Computed values

[LAK ΔSCF on r2SCAN geometries] amorphous In-Ga oxide (In:Ga = 1:5), Ga atom (with a share of the trapped electrons; neighbours O at 1.85, 1.86 and 1.87 Å; nearest metal In at 2.48 Å; 4.38 Å from the defect) at interstitial H (charge -1; as a hydroxyl; nearest metals Ga at 2.3 Å, Ga at 2.4 Å, In at 2.6 Å, Ga at 2.8 Å and Ga at 3.0 Å) (remark: not checked against measurements; a learned potential made the glass; metals trap two of the electrons, and in HSE06 such forms are almost never as stable as charge +1; without the cell's charged background, about 0.2 eV higher per unit of positive charge): core-electron binding energy shift ΔCEBE of Ga 2p from the Ga mean in the defect-free film = -0.74 eV